Computed values

wurtzite GaN, Fe–vacancy complex (FeGa–VN), charge 0, spin 2, about Cs symmetry, nucleus: Ga with 4 N at 1.92 to 1.96 Å, 3.16 Å from the atom with the most spin, mean of 4 alike by r2SCAN on HSE06 geometries -> ⁶⁹Ga quadrupolar coupling constant C_Q -6.91 MHz, ∫(ρ↑ − ρ↓) dV over the atom's Voronoi cell 0.009 electrons
monoclinic Ga2O3, N interstitial defect (N(i)), charge +1, spin 1, about Cs symmetry, nucleus: Ga with 4 O at 1.79 to 2.01 Å, 2.69 Å from the atom with the most spin by r2SCAN on HSE06 geometries -> ⁶⁹Ga quadrupolar coupling constant C_Q 71.4 MHz, ∫(ρ↑ − ρ↓) dV over the atom's Voronoi cell 0.018 electrons
InGaZnO4 in P2/m, vacancy of Ga next to interstitial H, Ga and Zn ordered in rows, charge -1, spin 1/2, about C1 symmetry, nucleus: Ga with 5 O at 1.89 to 2.15 Å, 3.86 Å from the atom with the most spin by r2SCAN on HSE06 geometries (remark: this charge is never the stable one) -> ⁶⁹Ga quadrupolar coupling constant C_Q 6.42 MHz, ∫(ρ↑ − ρ↓) dV over the atom's Voronoi cell 0.001 electrons